TaW2 [P21/m] by HSE06 -> density of states within about 0.4 eV of the Fermi level 0.406 states/eV per atom
AgZnIn [P3m1] by LDA -> density of states within about 0.4 eV of the Fermi level 0.339 states/eV per atom
Mg6GaO8 [Fm-3m] by r²SCAN-L -> density of states within about 0.4 eV of the Fermi level 0.554 states/eV per atom
HfCoSi [Pnma], substitutional Ag impurity at the Hf site, 1 out of 8 by PBEsol -> density of states within about 0.4 eV of the Fermi level 0.693 states/eV per atom